| Compound | Symmetry | Method | Remark | Result | measured |
|---|---|---|---|---|---|
| CsHSe | P4/nmm, no. 129 | DFT (r2SCAN) | - | E_f -0.8 eV per atom | CsHSe (Pm-3m): formation enthalpy -36.7 kcal/mol, or -0.53 eV/atom (298 K) |
| AuGe₂SbTe₄ | Cmmm, no. 65 | r2SCAN+rVV10 | - | volume-normalized absorption cross-section of a small spherical particle in water, averaged over λ = 700–1350 nm 1.7 μm² per μm³; volume-normalized absorption cross-section of a small spherical particle in water, averaged over λ = 400–700 nm 5.8 μm² per μm³ | - |
| Sr2ZrTeO6 | R-3 | r2SCAN with independent particles and HSE06's gap, where absorption reaches 1 per μm | by direct transitions alone, 0.09 eV above the indirect gap | photon energy at α = 1 × 10⁴ cm⁻¹ 2.86 eV | - |
| LiSe₂Y | R3̄m, no. 166 | r2SCAN+rVV10 | - | total (electronic + ionic) dielectric constant 17 | - |